compound  space group  theory  theoretical largest spacing between adjacent energy levels near the Fermi level [eV]  theoretical HOMO-LUMO gap [eV]
monoclinic Ge₈S₃SeTe₄  No. 8  HSE06  0.799  0.799